At the SOGGA11 level, AgCl₄ (space group No. 12) shows a D(E) averaged from about 0.4 eV below to about 0.4 eV above E_F of 0.450 states/eV per atom.
According to PBEsol, a neutral In vacancy in InZn₂Au₂ (space group No. 127) (30-atom cell) has a D(E) averaged from about 0.4 eV below to about 0.4 eV above E_F of 0.294 states/eV per atom.
At the r2SCAN level, Ta-site Hf in Al₂RhTa (space group No. 123) (1 in 8) shows a D(E) averaged from about 0.4 eV below to about 0.4 eV above E_F of 0.301 states/eV per atom.
According to PBEsol, RhWNb₆ (space group No. 139) has a D(E) averaged from about 0.4 eV below to about 0.4 eV above E_F of 0.788 states/eV per atom.
According to PBEsol, InAu₂SbBi₂ (space group No. 8) has a D(E) averaged from about 0.4 eV below to about 0.4 eV above E_F of 0.396 states/eV per atom, an isotropic shear modulus μ (Hill approximation) of 9.70 GPa, a VRH Young's modulus of 27.92 GPa, a VRH Poisson's ratio of 0.439, a longitudinal wave speed c_L in a polycrystal of 2.841 km s⁻¹ and a polycrystalline transverse sound velocity of 0.939 km s⁻¹.
At the r2SCAN+D3(BJ) level, Br substituting for S (site 2 of 7) in Nb2Mo2S7Se (space group Pm) (1 in 14) shows a D(E) averaged from about 0.4 eV below to about 0.4 eV above E_F of 0.416 states/eV per atom.
According to r2SCAN, Zr₂TiHfO₂ (space group No. 6) has a D(E) averaged from about 0.4 eV below to about 0.4 eV above E_F of 0.325 states/eV per atom, an isotropic shear modulus μ (Hill approximation) of 104.4 GPa, a VRH Young's modulus of 262.0 GPa, a ΔH_mix relative to HfZrO (P3m1) and TiZrO (P3m1) of 6.873 meV/atom, a VRH Poisson's ratio of 0.255 and a longitudinal wave speed c_L in a polycrystal of 6.231 km s⁻¹.
At the r2SCAN level, Ag5Cu4 (space group I4/mmm) shows a D(E) averaged from about 0.4 eV below to about 0.4 eV above E_F of 0.292 states/eV per atom.
At the OFR2 level, MoWTa₂P₄ (space group No. 187) shows a D(E) averaged from about 0.4 eV below to about 0.4 eV above E_F of 0.427 states/eV per atom.
According to HSE06, C-site N (site 1 of 2) in Zr₅C₄O (space group No. 12) (1 in 12) has a D(E) averaged from about 0.4 eV below to about 0.4 eV above E_F of 0.241 states/eV per atom.
At the MS-PBEl level, a neutral N interstitial in Y3PdZn2 (space group P4/mmm) (24-atom cell) shows a D(E) averaged from about 0.4 eV below to about 0.4 eV above E_F of 0.608 states/eV per atom.
At the PBEsol level, V2Ir9Ni (space group P4/mmm) shows a D(E) averaged from about 0.4 eV below to about 0.4 eV above E_F of 0.878 states/eV per atom.
According to r2SCAN, La-site Zr in AuRh₃La₂Sb₄ (space group No. 21) (1 in 6) has a D(E) averaged from about 0.4 eV below to about 0.4 eV above E_F of 0.421 states/eV per atom.
At the HSE06 level, NiCo2O4 (space group Imma) shows a D(E) averaged from about 0.4 eV below to about 0.4 eV above E_F of 0.002 states/eV per atom and a maximum spin magnetic moment on a single atom of 2.560 Bohr magnetons.
According to r2SCAN, TaMo (space group I4/mmm) has a D(E) averaged from about 0.4 eV below to about 0.4 eV above E_F of 0.641 states/eV per atom.
At the PBEsol level, a neutral Ba vacancy in In₆AgBa (space group No. 123) (32-atom cell) shows a D(E) averaged from about 0.4 eV below to about 0.4 eV above E_F of 0.352 states/eV per atom.
According to PBEsol+D3(BJ), a neutral Te vacancy in Cu₃SiTe₄ (space group No. 121) (32-atom cell) has a D(E) averaged from about 0.4 eV below to about 0.4 eV above E_F of 0.404 states/eV per atom.
At the r2SCAN+rVV10 level, Rh substituting for Co in LaCoC2 (space group Amm2) (1 in 8) shows a D(E) averaged from about 0.4 eV below to about 0.4 eV above E_F of 0.379 states/eV per atom.
According to r2SCAN, Ag-site In in Zn₂Ag₂Ca (space group No. 139) (1 in 10) has a D(E) averaged from about 0.4 eV below to about 0.4 eV above E_F of 0.414 states/eV per atom.
According to rev-vdW-DF2, RuLaSi₂ (space group No. 11) has a D(E) averaged from about 0.4 eV below to about 0.4 eV above E_F of 0.417 states/eV per atom.
At the r2SCAN+D3(BJ) level, P substituting for S (site 1 of 3) in MoReS3Te (space group Pm) (8.33% P) (remark: doubtful: the cells may differ in a second way, such as a distortion that only some of them made, so their differences needn't come from the stated change) shows a D(E) averaged from about 0.4 eV below to about 0.4 eV above E_F of 0.334 states/eV per atom.
At the r2SCAN level, a neutral Zr-on-Pd antisite (site 2 of 5) in Pd₁₂ZrSc₃ (space group No. 123) (32-atom cell) shows a D(E) averaged from about 0.4 eV below to about 0.4 eV above E_F of 0.455 states/eV per atom.
At the PBEsol level, As substituting for Al (site 2 of 2) in Al4Zr2C5 (space group R-3m) (1 in 12) shows a D(E) averaged from about 0.4 eV below to about 0.4 eV above E_F of 0.115 states/eV per atom.
At the LDA (VWN) level, N-site F in ε-tricobalt nitride (1 in 6) shows a D(E) averaged from about 0.4 eV below to about 0.4 eV above E_F of 1.316 states/eV per atom, a spin polarization around the Fermi energy of -51.48 %, a net spin magnetisation per cell of 18.23 Bohr magnetons and a maximum spin magnetic moment on a single atom of 1.426 Bohr magnetons.
At the vdW-DF3-opt1 level, Sn-site Ir in Cr3Si-type SnMo₃ (1 in 8) shows a D(E) averaged from about 0.4 eV below to about 0.4 eV above E_F of 0.636 states/eV per atom.
According to HSE06, alpha-ditantalum carbide has a D(E) averaged from about 0.4 eV below to about 0.4 eV above E_F of 0.179 states/eV per atom.
According to r2SCAN+SOC, a neutral Mg-on-Ga antisite in MgPd5Ga2 (space group I4/mmm) (32-atom cell) has a D(E) averaged from about 0.4 eV below to about 0.4 eV above E_F of 0.266 states/eV per atom.
At the PBEsol level, Zr₄P₃O (space group No. 65) shows a D(E) averaged from about 0.4 eV below to about 0.4 eV above E_F of 0.502 states/eV per atom.
At the r2SCAN+rVV10 level, VZr₃HfN₅ (space group No. 107) (remark: not the ground state) shows a D(E) averaged from about 0.4 eV below to about 0.4 eV above E_F of 0.325 states/eV per atom, a spin polarization around the Fermi energy of 21.56 % and a maximum spin magnetic moment on a single atom of 1.982 Bohr magnetons.
According to r2SCAN+SOC, Sc-site Bi (next to 3 Sb, 2 Sc and 3 Te) in Sc₁₀Sb₃Te₃ (space group No. 189) (1 in 20) has a D(E) averaged from about 0.4 eV below to about 0.4 eV above E_F of 0.759 states/eV per atom.
At the HSE06 level, Zn substituting for Au (site 3 of 3) in Ca2Au4Ga3Sn (space group C222) (1 in 12) shows a D(E) averaged from about 0.4 eV below to about 0.4 eV above E_F of 0.336 states/eV per atom.
At the PBEsol level, Ru-site As in Al₃Ru₂ (space group No. 139) (25% As) shows a D(E) averaged from about 0.4 eV below to about 0.4 eV above E_F of 0.238 states/eV per atom.